First-principles data

formula & space group & functional & result \\
\hline
CaLaCu$_2$ & Amm2, no. 38 & r2SCAN meta-GGA & interband ε$_2$ at 0.5 eV 89; interband ε$_2$ at 0.75 eV 63; interband ε$_2$ at 1 eV 38; interband ε$_2$ at 1.25 eV 22; interband ε$_2$ at 1.5 eV 15; interband ε$_2$ at 2 eV 9.0 \\
YPt$_2$Sn & Cmcm, no. 63 & r2SCAN meta-GGA & interband ε$_2$ at 3 eV 11; interband ε$_2$ at 5 eV 9.1 \\
La2Cu2SnGe & P-6m2 & r2SCAN meta-GGA & interband ε$_2$ at 0.5 eV 6.6; interband ε$_2$ at 0.75 eV 17; interband ε$_2$ at 1 eV 32; interband ε$_2$ at 1.25 eV 36; interband ε$_2$ at 1.5 eV 20; interband ε$_2$ at 2 eV 14 \\
La5YIn6 & Immm & r2SCAN meta-GGA & interband ε$_2$ at 0.5 eV 24; interband ε$_2$ at 0.75 eV 34; interband ε$_2$ at 1 eV 50; interband ε$_2$ at 1.25 eV 43; interband ε$_2$ at 1.5 eV 33; interband ε$_2$ at 2 eV 22 \\